Compound  Symmetry  Case  Theory  Remark  Result
(010)-oriented Nb1 Rh1 surface  P2_1/m  13.6 Å slab  r2SCAN  -  WF 4.50 eV
Ge8 S3 Se4 Te1  Pm  neutral vacancy on the S sublattice (site 3 of 3), 32-atom supercell, referenced to the pure elements  rev-vdW-DF2  doubtful: it includes the strain energy of another functional's geometry  ΔE_f 2.41 eV
(110)-oriented C1 N2 Nb1 Ti2 surface  I4mm  4.3 Å slab  r2SCAN  -  calculated E_g 0.00 eV
L12 AuCu3  Pm-3m  W substituting for Cu, 1 out of 24  PBEsol  -  substitutional energy 2.16 eV
In7GaP3As5  P1  neutral As-on-In antisite (site 6 of 7), 32-atom cell, from the pure elements  r2SCAN  -  ΔE_f 2.20 eV
Ge1 Sc2 Sn5  Amm2  -  PET-MAD-S 1.6 (machine-learned potential)  -  bulk modulus B 58 GPa
As4 Cd3 Cs4 Zn1  I-42m  -  LDA  doubtful: it includes the strain energy of another functional's geometry  heat of formation -0.44 eV atom⁻¹
CrAl3  -  (0001) film, about 9 Å thick  PBEsol+SOC  -  net magnetic moment μ 0.44 μB per atom
Sr2SbBr  -  (001) film, about 10 Å thick ({100} on the underlying cubic axes), with Bi for the outermost Sb  HISS  -  VBM depth below vacuum 4.32 eV
Ba2Sr2Se3Te  Pmmm  -  MACE-MPA-0 (machine-learned potential)  -  volume per atom 36.3 Å³ per atom
(10-10)-oriented Ba3 Fe1 O6 Sb2 surface  P-3m1  10.0 Å slab  vdW-DF  not the ground state  density of electronic states g(E) within roughly 0.2 eV on either side of the Fermi level 0.278 states/eV per atom; degree of spin polarisation around E_F -69.47 %; highest spin moment of any atom 3.559 μ_B
β-Ge3N4  P63/m  (10-10) surface, 13.9 Å film  LAK  -  calculated E_g 2.04 eV
Al1 B8 Mg2 Ta1  P6/mmm  neutral Al-on-Ta antisite defect, calculated in a cell of 48 atoms  PBEsol  -  density of electronic states g(E) within roughly 0.4 eV on either side of the Fermi level 0.131 states/eV per atom
MnFe3Co2  Cmmm  -  LDA  -  net magnetic moment μ 2.08 μB per atom
(100)-oriented H1 Na1 Sb2 Sr3 surface  Immm  4.7 Å slab  HISS  -  calculated E_g 1.44 eV
Hf3 S10 Ti2  C2/m  isolated sheet, 2-layer stack  LDA  -  VBM depth below vacuum 6.32 eV
Cd1 Hg4 S3 Se2  C2  -  r2SCAN  doubtful  heat of formation -0.32 eV atom⁻¹
Ru2GeSn  P4/mmm  neutral Sn vacancy, 32-atom cell  r2SCAN  -  maximum change in position of a host atom 0.168 Å
Rh3Cu7  C2/m  -  BEEF-vdW  -  density of electronic states g(E) within roughly 0.2 eV on either side of the Fermi level 0.915 states/eV per atom
CsCrTe2  R3m  neutral Te vacancy (site 1 of 2), 28-atom cell  r2SCAN  -  mean radial displacement of the defect's first coordination shell (positive outward) 0.212 Å; maximum change in position of a host atom 0.213 Å
As1 C1 Nb1 Ta1  P-6m2  Bi substituting for As (next to 6 Nb), 1 out of 8  r2SCAN  -  density of electronic states g(E) within roughly 0.4 eV on either side of the Fermi level 0.337 states/eV per atom
Cu2 Hg1 S3 Si1 Te1  Cm  Ga substituting for Si, 1 out of 4  r2SCAN  -  a 8.030 Å; unit-cell parameter b 7.924 Å; c lattice constant 6.644 Å; mean distance between the dopant and its 3 nearest neighbours 2.287 Å; volume change per atom 0.719 %
(11-20)-oriented Al1 Cu1 Pt1 surface  P-3m1  8.5 Å slab  HSE06  doubtful: it includes the strain energy of another functional's geometry  surface energy 1.45 J/m²
Al1 Au5  -  (10-10) slab, t_film ≈ 13 Å, surface ∥ parent {11-20}_hex, Ag replacing the outermost Au  PBEsol  -  calculated E_g 0.00 eV